RuSi [Pm-3m], Ag migration by the interstitial mechanism / r²SCAN / μ(Ag) in the lowest-energy state: 0 μ_B / defect relaxation volume in the ground state: 29.0 Å^3 / d_min(Ag-Si) in the lowest-energy configuration: 2.63 Å / d_min(Ag-Ru) in the lowest-energy configuration: 2.67 Å